Formula, Symmetry, Theory, DOS within ~0.4 eV of EF [states/eV per atom]
HfMoN2, "P-6, hexagonal", r2SCAN+SOC, 0.194